Calculated properties

hydroxylated wurtzite ZnO(0001), with 5.6 bridging OH per nm², surface O atom (bonded to H and 2 Zn; accepting an H bond from O; 0.1 Å above the adsorbate-free surface's top heavy atom) beside reacted HF (split into F (on Zn) and H (on O)), coverage 0.92 per nm² by r²SCAN ΔSCF on r²SCAN+rVV10 geometries (remark: its lab check passed, but had no case like this; the slab has an unscreened polarization field; other products may be lower) -> O 1s core-level shift from the substrate line (final-state part only) 1.09 eV